r2SCAN + SOC gives La2B2C3 in C2/m a valence-band spin-splitting energy of 0.00 meV, a valence-band spin-splitting coefficient α of 0.00 eV Å, a conduction band spin-splitting energy of 0.00 meV and a CB spin-splitting coefficient α of 0.00 eV Å.
HSE06 gives Mg$_3$O$_{20}$Ti$_9$ in #1 a max abs(m) in Ti atomic spheres of 0.65 μB.
r2SCAN gives F$_6$GeLiNa in #149 an electron effective mass of 0.71 m₀.
r2SCAN+rVV10 shifted to the HSE06 gap gives Na3Sr3BiSb2 in P-62m a calculated absorption edge offset above E$_g$ of 0.28 eV, a direct absorption onset at α = 10 μm⁻¹ of 2.11 eV, a direct absorption coefficient at 589 nm of 9.9 per μm and an ideal PCE at 0.5 μm absorber thickness (direct transitions only) of 25.8 %.
r2SCAN gives GeLa$_3$Si in #59 (remark: metallic, and in good metals electrons carry most of the heat) a B/G ratio of 1.66, a longitudinal elastic wave velocity (v$_l$) of 3.84 km/s, a shear wave velocity of 2.22 km/s, an average speed of sound of 2.46 km/s, a Debye temperature of 240 K and a minimum lattice thermal conductivity of 0.49 W m⁻¹ K⁻¹.
r2SCAN gives InMnNb$_6$ in #200 a 5p orbital population per In atom (occupied states) of 2.4 and an indium 5p band centre (filled states only, Fermi level at zero) of -2.76 eV.
r2SCAN+rVV10 predicts that As$_2$BaSc$_2$ in #139 has a 4p orbital population per As atom (occupied states) of 4.3 and an arsenic 4p band centre (filled states only, Fermi level at zero) of -3.03 eV.
r2SCAN gives Al$_2$O$_8$Si$_2$Sr in #15 a C$_{11}$ of 161 GPa, a C$_{12}$ of 41.6 GPa, a C$_{13}$ of 71.0 GPa, a C$_{22}$ of 196 GPa, a C$_{23}$ of 53.4 GPa and a C$_{33}$ of 136 GPa.
r2SCAN gives Ga$_3$Ni$_2$RhZr$_3$ in #189 a Fermi-level density of states of 0.47 per eV per atom.
r2SCAN predicts that Fe2IrB in Cmcm has an average interband dielectric loss factor ε″ over the 800–2500 nm band of 46.
r2SCAN gives Ca4Pd2Au5 in P2/m an absorption cross section per unit volume of a small sphere in water from 400 to 700 nm of 24 μm²/μm³ and an absorption cross section per unit volume of a small sphere in water from 700 to 1350 nm of 9.3 μm²/μm³.
r2SCAN predicts that F$_5$Pd$_2$Rb in #74 has a modulus of rigidity of 13.6 GPa, a Young's modulus of 36.5 GPa, a Poisson's ratio of 0.34, a ρ of 5.03 g/cm^3, a bulk modulus under hydrostatic loading of 37.3 GPa and a universal elastic anisotropy (A$_U$) of 2.3.
r2SCAN predicts that NiTi$_2$Zn$_2$ in #129 has an average volume per atom of 14.2 A^3/atom.
r2SCAN predicts that S$_{12}$Ti$_7$ in #2 has a C$_{24}$ of 0.3 GPa, a C$_{25}$ of -0.5 GPa, a C$_{26}$ of -0.3 GPa, a C$_{34}$ of -0.4 GPa, a C$_{35}$ of 0.3 GPa and a C$_{36}$ of -0.4 GPa.
r2SCAN predicts that AlO$_4$P in #82 has an EFG tensor eigenvalue V$_{zz}$ for O of 10.4 ×10²¹ V/m², a η of the EFG at O of 0.13, a size of the O NMR quadrupolar coupling C$_Q$ of 6.47 MHz and a frequency of the uppermost O NQR line of 1.93 MHz.
r2SCAN predicts that Ga$_4$Ir$_2$RuSr in #166 has a R(450 nm) of 48 %, a R(550 nm) of 48 %, a R(633 nm) of 50 % and a R(650 nm) of 51 %.
r2SCAN predicts that AlMgRhZr in #216 has a closest Mg–Al contact distance of 2.78 Å, a closest Mg–Zr contact distance of 2.78 Å and a closest Zr–Rh contact distance of 2.78 Å.
r2SCAN predicts that Ti$_2$W$_5$ in #166 has an unscreened plasma energy of the conduction electrons of 5.55 eV, a minimum unscreened ħω_p over polarizations of 5.31 eV, a position of the lowest plasmon resonance of 15.63 eV, a localized surface plasmon resonance quality factor −ε$_1$/ε$_2$ at 633 nm of 0.05, a solar energy absorption of an opaque layer of 37 % and a VLT (10 nm film) of 19 %.
HSE06 predicts that C$_{10}$H$_{10}$Cl$_4$CuN$_2$S in #2 has a calculated E$_{gap}$ of 2.95 eV.
HSE06 predicts that O$_4$PdSe in #15 has a calculated E$_{gap}$ of 3.31 eV.
r2SCAN gives CaTiPt2Zn in I-4m2 an ε$_2$ at 3 eV excluding the intraband (Drude) term of 16 and an ε$_2$ at 5 eV excluding the intraband (Drude) term of 8.2.
r2SCAN gives MgMn4Sn6 in I-42m an EFG tensor eigenvalue V$_{zz}$ for Mg of -0.44 ×10²¹ V/m², a η of the EFG at Mg of 0.81, a size of the Mg NMR quadrupolar coupling C$_Q$ of 2.11 MHz, a frequency of the uppermost Mg NQR line of 0.577 MHz, an EFG tensor eigenvalue V$_{zz}$ for Mn of 4.66 ×10²¹ V/m² and a η of the EFG at Mn of 0.66.
HSE06 gives LuNpO$_4$ in #123 a calculated E$_{gap}$ of 2.23 eV.
r2SCAN predicts that Y3Fe7Si2 in R-3m has an yttrium 4d density of states at the Fermi energy per eV per yttrium atom of 0.45, an iron 3d density of states at the Fermi energy per eV per iron atom of 0.34 and a silicon 3p density of states at the Fermi energy per eV per silicon atom of 0.19.